At the PBE0-D3(BJ) on r2SCAN+rVV10 geometries level, the reaction Al-O + HF → Al-F + H-O of one molecule with one Al-O bond in glassy Al2O3 (at one 1.85 Å bond picked for a low transition state, with the attacked Al bonded to 5 O, and the leaving O to 3 Al at angles of 92° and 145° to the bond) (remark: the same calculation in r2SCAN+rVV10 missed its lab check on reaction energies; a learned potential made the glass; the search is unsure in glasses with a metal; the attacked bond doesn't fully break) shows a ΔE_rxn (vs. free molecule + empty glass, negative = favourable) of -0.53 eV.
According to optB88-vdW//r2SCAN+rVV10, the reaction Si-H* + RuCp2 → Si-Ru(C5H5)* + CpH (RuCp2 = bis(cyclopentadienyl)ruthenium) on H/4H-SiC(0001) (one H on every first-layer Si) (0.98 nm² cell) (remark: not checked against measurements; on the hexagonally stacked one of this polytype's two terraces; the gaseous product is hardly bound there) has a reaction energy with the products still adsorbed, referenced to the separated reactants of 1.96 eV.